DFT results

* InAl$_{3}$P$_{2}$SbAs (Cm), (100)-plane biaxial strain: +2%: PBEsol hole effective mass (harmonic mean over directions) 0.214 m₀, strain energy per atom 8.291 meV/atom, average in-plane stress (σ$_{xx}$ + σ$_{yy}$)/2 (tensile > 0) 2.772 GPa
* CuAsO$_{4}$ (C2/m): MGGAC hole effective mass (harmonic mean over directions) 3.705 m₀
* Hg$_{2}$GaAlCl$_{4}$ (Cm): r2SCAN hole effective mass (harmonic mean over directions) 0.234 m₀, G$_{VRH}$ 4.25 GPa, isotropic Young's modulus in the Voigt–Reuss–Hill (VRH) scheme 11.30 GPa, polycrystalline Poisson's ratio ν (Hill average) 0.329, longitudinal acoustic velocity (polycrystalline average) 1.923 km/s
* BaSr$_{2}$CaZr$_{2}$Ti$_{2}$O$_{12}$ (R3m): r2SCAN hole effective mass (harmonic mean over directions) 1.396 m₀
* ordered ZnS$_{0.5}$Se$_{0.5}$ (Cm), ε = +1% along [100], all other strain components zero: PBEsol hole effective mass (harmonic mean over directions) 0.345 m₀, strain energy per atom 0.632 meV/atom, uniaxial stress σ (positive in tension) 1.179 GPa
* Na$_{2}$ZnSiTe$_{4}$ (I-4), at a pressure of 2 GPa: PBEsol hole effective mass (harmonic mean over directions) 0.360 m₀, elastic modulus C$_{11}$ 58.85 GPa, elastic modulus C$_{12}$ 32.18 GPa, elastic modulus C$_{13}$ 26.40 GPa, elastic modulus C$_{33}$ 25.57 GPa
* NaCu2VTe4 (P-42m): vdW-DF3-opt1 hole effective mass (harmonic mean over directions) 0.487 m₀
* KNbO$_{3}$ (Amm2): r2SCAN (remark: doubtful) hole effective mass (harmonic mean over directions) 1.615 m₀
* Cu$_{2}$ZnBr$_{2}$I$_{2}$ (P1): r2SCAN hole effective mass (harmonic mean over directions) 0.882 m₀, G$_{VRH}$ 11.88 GPa, isotropic Young's modulus in the Voigt–Reuss–Hill (VRH) scheme 30.77 GPa, polycrystalline Poisson's ratio ν (Hill average) 0.295, longitudinal acoustic velocity (polycrystalline average) 2.837 km/s
* CsKTeSe (P3m1): vdW-DF-cx hole effective mass (harmonic mean over directions) 1.630 m₀
* Ca4Bi2O (I4/mmm): HLE16 hole effective mass (harmonic mean over directions) 0.252 m₀
* Ca4ZnTe4S (Immm): LDA hole effective mass (harmonic mean over directions) 0.397 m₀
* N (Immm), at a pressure of 1.5 GPa: HSE06+D3 (remark: doubtful: two programs disagree under rev-vdW-DF2) hole effective mass (harmonic mean over directions) 4.237 m₀
* PbSnZnSe$_{3}$ (P3m1): GLLB-SC hole effective mass (harmonic mean over directions) 0.604 m₀
* ZrMo$_{2}$O$_{8}$ (C2/m), +1.6% [001] uniaxial strain: r2SCAN hole effective mass (harmonic mean over directions) 2.279 m₀
* ordered Sc$_{0.625}$Ga$_{0.375}$N (Cmm2): PBEsol hole effective mass (harmonic mean over directions) 0.472 m₀, total-energy difference E − E(ordered P2/m) -1.764 meV/atom